Calculated properties

r²SCAN gives an O atom (bonded to 3 In and 1 Zn; 3.40 Å from the defect) at interstitial H (charge -1; as H on metal; nearest metals In at 1.8 Å, Zn at 2.0 Å, Zn at 2.5 Å, Ga at 3.2 Å and Zn at 3.2 Å) in a-InGaZnO4 obtained at a quenching rate of 270 K ps⁻¹ (remark: such values missed their lab check; a learned potential made the glass; usually not the lowest form at this charge; includes a lasting rearrangement of the glass) a ¹⁷O quadrupolar coupling constant C_Q of 2.85 MHz and a quadrupolar asymmetry parameter ηQ of 0.72.